First-principles data

When Zr_Ga in GaN is calculated with the study of a defect (r2SCAN, against HSE06's band edges), the defect's formation energy in mid-gap, under the growth that favours it is 0.73 eV.
We ran the study of a defect (r2SCAN, against HSE06's band edges) on Ni_Ga in Ga3AlP4 [I-42m] and found that its defect's formation energy in mid-gap, under the growth that favours it is 1.40 eV and its defect's formation energy in mid-gap on its cheapest site, under the growth that favours it is 1.39 eV.
We ran the study of a defect (r2SCAN, against HSE06's band edges) on N_i in BaMgO2 [P3_121] and found that its defect's formation energy in mid-gap, under the growth that favours it is 4.26 eV and its interstitial's formation energy in mid-gap, from its element is 3.23 eV.
When O_i in Y3ScO6 [R-3] is calculated with the study of a defect (r2SCAN, against HSE06's band edges), the defect's formation energy in mid-gap, under the growth that favours it is 0.63 eV, the interstitial's formation energy in mid-gap, from its element is -0.47 eV and the defect's formation energy in mid-gap on its cheapest site, under the growth that favours it is 0.63 eV.
When Li_i in MgHg2S3 [Imm2] is calculated with the study of a defect (r2SCAN+rVV10, against HSE06's band edges), the defect's formation energy in mid-gap, under the growth that favours it is -0.02 eV and the interstitial's formation energy in mid-gap, from its element is -2.04 eV.
We ran the study of a defect (r2SCAN, against HSE06's band edges) on Co_i in antifluorite Mg2Si and found that its defect's formation energy in mid-gap, under the growth that favours it is 1.36 eV and its interstitial's formation energy in mid-gap, from its element is 1.01 eV.
When interstitial Ag in Ga2Al4O9 [P-3c1] is calculated with the study of a defect (r2SCAN, against HSE06's band edges), the defect's formation energy in mid-gap, under the growth that favours it is 7.60 eV and the interstitial's formation energy in mid-gap, from its element is 7.60 eV.
We ran the study of a defect (r2SCAN, against HSE06's band edges) on Si_i in MgTa2N4 [Cmcm] and found that its defect's formation energy in mid-gap, under the growth that favours it is -1.12 eV and its interstitial's formation energy in mid-gap, from its element is -3.47 eV.